{"compound": "tetragonal WMoCuAl5", "space_group": "P4/mmm", "system": "neutral point defect Mo_Cu, calculated in a cell of 32 atoms", "method": "PBE", "DOS near EF (about ±0.4 eV) [states/eV per atom]": 0.368}
{"compound": "beta-brass (CuZn)", "space_group": "Pm-3m", "system": "Fe substituting for Cu, 12.5% Fe", "method": "PBEsol", "DOS near EF (about ±0.4 eV) [states/eV per atom]": 0.263, "electron spin polarization in an energy window around EF [%]": -17.15, "total magnetic moment per cell [μB]": 1.965, "maximum atom-resolved spin moment [μB]": 2.110}
{"compound": "C40 NbSi2", "method": "PBEsol", "DOS near EF (about ±0.4 eV) [states/eV per atom]": 0.332}
{"compound": "cubic MnZn", "space_group": "Pm-3m", "system": "neutral point defect Va_Zn, calculated in a cell of 32 atoms", "method": "PBEsol", "DOS near EF (about ±0.4 eV) [states/eV per atom]": 0.622, "electron spin polarization in an energy window around EF [%]": -45.77, "total magnetic moment per cell [μB]": 45.82, "maximum atom-resolved spin moment [μB]": 2.884}
{"compound": "tetragonal LiAlSi", "space_group": "P4/nmm", "system": "neutral point defect Li_Si, calculated in a cell of 24 atoms", "method": "r2SCAN+D4", "DOS near EF (about ±0.4 eV) [states/eV per atom]": 0.189}
{"compound": "rhombohedral PtAgCu3", "space_group": "R3m", "system": "neutral point defect Va_Pt, calculated in a cell of 35 atoms", "method": "r2SCAN+SOC", "DOS near EF (about ±0.4 eV) [states/eV per atom]": 0.356}
{"compound": "CuAg3In3Sn", "space_group": "Pmm2", "method": "PBE", "DOS near EF (about ±0.4 eV) [states/eV per atom]": 0.341, "ΔH_mix relative to Cu4In3Sn (Pmm2) and Ag4In3Sn (Pmm2) [meV atom⁻¹]": 15.05}
{"compound": "orthorhombic HfZrAl", "space_group": "Ima2", "method": "PBEsol", "DOS near EF (about ±0.4 eV) [states/eV per atom]": 0.991}
{"compound": "tetragonal Fe2Co2PtNi3", "space_group": "P4mm", "method": "PBE", "DOS near EF (about ±0.4 eV) [states/eV per atom]": 0.845, "electron spin polarization in an energy window around EF [%]": -49.97, "maximum atom-resolved spin moment [μB]": 2.914}
{"compound": "orthorhombic Mo3ReS8", "space_group": "Pmm2", "system": "point defect Cl_S (site 4 of 4), dopant: Cl, 12.5%", "method": "optB88-vdW", "remark": "doubtful: the average over energy may be far from the value at the Fermi level itself, and can even change the other way", "DOS near EF (about ±0.4 eV) [states/eV per atom]": 0.442}
{"compound": "trigonal Zr2Pt3S3Se7", "space_group": "P3m1", "method": "r2SCAN+rVV10", "DOS near EF (about ±0.4 eV) [states/eV per atom]": 0.113}
{"compound": "tetragonal W2Nb2C3", "space_group": "I4/mmm", "method": "PBE", "DOS near EF (about ±0.4 eV) [states/eV per atom]": 0.483}